Simulation summary

| Formula | Space group | Theory | K0 [GPa] | experiment |
|---|---|---|---|---|
| LaCoSi3 | I4mm | r2SCAN+rVV10 | 123 | - |
| Zr4AgIn3 | I4/mmm | r²SCAN | 103 | - |
| HfNi4As2 | P4_2/mnm | r²SCAN | 191 | - |
| NiAs-type PtSn | P63/mmc | r²SCAN | 146 | - |
| V5Si | Cmmm | r²SCAN | 184 | - |
| Ge3TeSe2 | P-3m1 | r2SCAN+rVV10 | 32 | - |
| Ag2GaAlS4 | I-4 | r²SCAN | 69 | - |
| copper aluminum telluride | I-42d | r2SCAN+rVV10 | 59 | - |
| InGa7N8 | Cm | r²SCAN | 187 | - |
| clinopyroxene calcium magnesium metasilicate | - | r2SCAN+rVV10 | 121 | bulk modulus 114 GPa (298 K, adiabatic) |
| Nb8Rh23Al | P4/mmm | r²SCAN | 266 | - |
| SrNi2Ga2 | Fddd | r²SCAN | 75 | - |
| LiNiSb2 | P-3m1 | r²SCAN | 49 | - |
| tetragonal gadolinium dicarbide | - | r²SCAN | 113 | - |
| GdTe3 | Cmcm | r2SCAN+rVV10 | 46 | - |
| MgPt2 | I41/amd | r²SCAN | 180 | - |
| Mn3TeO8 | P1 | r2SCAN+U | 182 | - |
| Lu2ScNi9 | R3m | r²SCAN | 161 | - |
| NbMo2Re | F-43m | r²SCAN | 276 | - |
| Ti3ZnN | Cmcm | r²SCAN | 160 | - |
| Mn3WS6 | R3 | r²SCAN | 59 | - |
| NbSiAs | P4/nmm | r²SCAN | 159 | - |
| 1T-ZrTe2 | P-3m1 | r²SCAN | 19 | - |
| Ni5GeO4(BO3)2 | Pnma | r2SCAN+U | 193 | - |